BLYP predicts that CaNiAg4 in P-6m2, hexagonal has a calculated band gap of 0.0 eV.

PET-OMat-S (machine-learned potential) predicts that In3Ga4P6As in R3m, rhombohedral (remark: without LO-TO splitting) has a top optical phonon of 359 cm⁻¹.

r2SCAN+D3(BJ) predicts that InSbSe3 in Cmc21, orthorhombic has a volume of 27 Å³ per atom.

WC predicts that ZrRuNiIn in F-43m has a density of states within about 0.2 eV of the Fermi level of 0.747 states/eV per atom and a mean Fermi velocity of 3.560 10⁵ m/s.

PBEsol predicts that Sc3C in R-3m, rhombohedral has a volume of 19 Å³ per atom.

LDA gives Pd4S in P-421c (+2% uniaxial strain along [110]) a density of states within about 0.2 eV of the Fermi level of 0.548 states/eV per atom.

PBEsol predicts that SrCa2Zn3 in P4/mmm, tetragonal has a resistivity at 300 K of 23 μΩ cm.

PBEsol predicts that CaSnTe2 in R-3m, rhombohedral has a bulk modulus of 43 GPa.

AM05 gives ScMnPt2 in I4/mmm (on the lattice of TiMnPt2) a density of states within about 0.2 eV of the Fermi level of 0.539 states/eV per atom, a mean Fermi velocity of 3.952 10⁵ m/s, a spin polarisation near the Fermi level of -45.28 % and a largest spin moment on one atom of 3.585 μB.

r2SCAN predicts that CaZnSi in C2/m, monoclinic (lattice fixed to that of CaZnAl) has a density of states within about 0.2 eV of the Fermi level of 0.258 states/eV per atom, a Drude plasma energy (mean over directions) of 2.747 eV and a resistivity times mean free path, ρλ (mean over directions) of 35.71 10⁻¹⁶ Ω m².

MACE-MPA-0 (machine-learned potential) predicts that Mo4WRu in P4/mmm, tetragonal has a lowest optical phonon at the zone centre (negative if imaginary) of 79.20 cm⁻¹.

r2SCAN+rVV10 gives CdMg3S3Se in R3m, rhombohedral a mean electron mass of 0.24 electron masses.